DFT results

Within HSE06 (relaxed in HSE06), nitrogen substituting for oxygen in amorphous indium zinc oxide with In:Zn = 1:5 (on a fourfold-coordinated O site with Zn (1.98, 2.01 Å) and In (2.16, 2.23 Å) neighbors in the defect-free host) (remark: a learned potential made the glass; not checked against measurements, and a related check on crystals missed; one site in one model) is found to have an effective correlation energy U of -0.08 eV. Within DD-PBE0, a peroxo species hosting self-trapped holes (charge state +2) in amorphous InGaZnO<sub>4</sub> from a 270 K/ps quench (within a few Å of an O site at the valence band maximum, originally coordinated to three Zn (1.94, 1.99, 2.00 Å) and one In (2.22 Å)) (remark: a learned potential made the glass; not checked against measurements, and a related check on crystals missed; a single hole may be bound too weakly; one site in one model; includes a lasting rearrangement of the glass) is found to have an effective correlation energy U of -0.93 eV. Within DFT (r2SCAN), nitrogen substituting for oxygen in amorphous indium gallium oxide with In:Ga = 3:1 (in place of an O atom that had three In nearest neighbors at 2.14, 2.19 and 2.28 Å) (remark: a learned potential made the glass; not checked against measurements, and a related check on crystals missed; a single hole may be bound too weakly; one site in one model) is found to have an effective correlation energy U of -0.09 eV. Within DFT (r2SCAN), self-trapped holes (a peroxide at charge +2) in amorphous Ga-Zn oxide (Ga:Zn = 1:2) (on atoms within a few Å of an O site at the top of the valence band, originally bonded to Zn at 1.81 Å, Zn at 1.89 Å, Zn at 1.89 Å) (remark: a learned potential made the glass; not checked against measurements, and a related check on crystals missed; a single hole may be bound too weakly; one site in one model; includes a lasting rearrangement of the glass; a lower form of another sort isn't counted; the holes would rather be in the valence band) is found to have an effective correlation energy U of -0.56 eV. Within DFT (r2SCAN), an O vacancy near the interface of m-HfO<sub>2</sub>(001) on a-SiO<sub>2</sub> (0.2 Å into the monoclinic HfO2 from interface 1, at a site bonded to 2 Hf + 1 Si) (remark: one site in one model; a lower electronic state wasn't relaxed; the same calculation in HSE06 missed its lab check) is found to have an effective correlation energy U (charge -1) of 0.32 eV. Within HISS, a Ge vacancy near the interface of pseudomorphic Si<sub>0.75</sub>Ge<sub>0.25</sub> on Si(001) (in the Si<sub>0.75</sub>Ge<sub>0.25</sub>, 3.4 Å away from interface 1, site bonded to 2 germanium and 2 silicon atoms) (remark: one site in one model; includes a wider rearrangement of the stack; the same calculation in HSE06 missed its lab check) is found to have an effective correlation energy U (charge +1) of -0.04 eV, an effective correlation energy U (charge 0) of 0.73 eV and an effective correlation energy U (charge -1) of 0.29 eV. O vacancy close to the Ge(001)/GeO<sub>2</sub> interface (d = 0.1 Å from interface 2 into a-GeO<sub>2</sub>, local coordination 2 × Ge) was studied in TASK (remark: one site in one model; the same calculation in HSE06 missed its lab check), where its effective correlation energy U (charge -1) equals -1.19 eV. Within TASK, a trivalent germanium center back-bonded to three silicon atoms near the SiO<sub>2</sub>/Si<sub>0.75</sub>Ge<sub>0.25</sub>(001) interface (relaxed Si<sub>0.75</sub>Ge<sub>0.25</sub>) (at a depth of 0.6 Å in the Si<sub>0.75</sub>Ge<sub>0.25</sub> from interface 2) (remark: one site in one model; the same calculation in HSE06 failed its lab check on Si and SiC) is found to have an effective correlation energy U (charge 0) of 1.09 eV. an O vacancy near the interface of Hf<sub>0.5</sub>Zr<sub>0.5</sub>O<sub>2</sub>/SiO<sub>2</sub> on Si(001) (0.1 Å into the amorphous Hf0.5Zr0.5O2 from interface 3, the second interface of SiO2 with Hf0.5Zr0.5O2, at a site bonded to 1 Si + 1 Zr) was studied in HISS (remark: one site in one model; a lower structure may be missing; the same calculation in HSE06 missed its lab check), where its effective correlation energy U (charge +1) equals -1.60 eV. Within HISS, a peroxide O-O bond arising from self-trapping of holes (net charge +2) in amorphous In-Ga-Zn-O with [In]:[Ga]:[Zn] = 4:2:3 (on atoms within a few angstroms of one oxygen site at the valence band top, originally bonded to zinc at 1.93 and 2.02 Å and indium at 2.06 Å) (remark: a learned potential made the glass; not checked against measurements, and a related check on crystals missed; a single hole may be bound too weakly; one site in one model) is found to have an effective correlation energy U of -0.41 eV. an O vacancy near the interface of SiO2 on the polar faces of 4H-SiC (1.7 Å into the amorphous SiO2 from interface 2, the C face, (000-1), of 4H-SiC against SiO2, at a site bonded to 2 Si) was studied in DFT (r2SCAN) (remark: one site in one model; the same calculation in HSE06 missed its lab check), where its effective correlation energy U (charge +1) equals 0.02 eV, its effective correlation energy U (charge 0) equals 1.60 eV and its effective correlation energy U (charge -1) equals 1.06 eV. Within hybrid DFT (HSE06), N on O's site in amorphous In-Ga oxide (In:Ga = 1:2) (mean over 3 sites with 1 In + 2 Ga around the replaced O) (remark: a learned potential made the glass; not checked against measurements, and a related check on crystals missed; a single hole may be bound too weakly) is found to have an effective correlation energy U of 0.26 eV.